DFT results

r2SCAN meta-GGA run on C (Fd-3m), interstitial Li at the coherent twin boundary on (111), charge +1 finished: Bader charge on Li at the most stable fault site = 0.82 e, d_NN(Li), lowest-energy fault site = 1.718 Å, Q_Bader(Li), far from the fault = 0.80 e, nearest-neighbor distance of Li far from the fault = 1.626 Å
r2SCAN meta-GGA run on Si2N• center near the Si₃N₄/Si(001) interface, 4.4 Å into the amorphous Si3N4 from interface 1, total charge 0, reaction: N• + H2 → N-H + H (remark: one path at one site in one model; the products have a lower arrangement; not checked against measurements) finished: activation energy of the reverse reaction = 0.40 eV
DFT-LDA run on layered hexagonal ZnO alloyed with Mg (16.7% of the cation sublattice), flat layers imposed, clamped to the wurtzite phase's (0001) plane at -3% biaxial strain, one quasi-random Zn40Mg8O48 cell (remark: not checked against measurements) finished: cell parameter a = 3.099 Å, c lattice parameter = 5.436 Å
harmonic transition-state theory on r2SCAN+rVV10//rev-vdW-DF2 run on reaction Mo(PhEt)2* → Mo(cyclo[C(CHCH3)CHCHCHCHCH])(PhEt)* + H* on Mo(321), PhEt: ethylbenzene (remark: the same calculation in rev-vdW-DF2 missed its lab check on barriers; close to its periodic image, so may depend on the cell's size) finished: lg(k_rev/s⁻¹) at 300 °C, site-normalised, unit coverages = 1.3
r2SCAN+rVV10 run on Si adatom on single-layer 1T-HfS₂ (remark: this method missed its lab check on barriers; may depend on the cell and k-mesh) finished: E_a for hopping along the fast-diffusion direction = 0.514 eV
TASK on r2SCAN+rVV10 geometries run on MFM capacitor at 0 V (ferroelectric: Pca21 Hf₀.₅Zr₀.₅O₂ (111), both electrodes: Ag (111)), 6 cation planes thick, ordered alloy, fcc Ag strained to fit the film, abrupt single-domain model, polarization counted from cubic fluorite (remark: the same calculation in r2SCAN+rVV10 missed its lab check; the electrode is strained by up to 6.6%; an electrode reconstructed; includes any change in the interface's bonding) finished: change in the interfacial barrier E_C − E_F on ferroelectric switching (P away from minus toward the electrode) = 0.77 eV
rev-vdW-DF2 run on solid Sc(C5Me5)(C4H14NSi2)2 (C4H14NSi2 has SMILES C[SiH](C)[N-][SiH](C)C), molecular crystal, space group P-1, 2 formula units per primitive cell, an ordered model of a disordered crystal finished: density = 1.132 g/cm3
r2SCAN+rVV10//rev-vdW-DF2 run on CH₃C(CH)N(ads) → CH₃CCH(ads) + N(ads) on Si-terminated Mo₃Si(110) (remark: not checked against measurements) finished: ΔE of reaction with adsorbates at infinite separation = 0.94 eV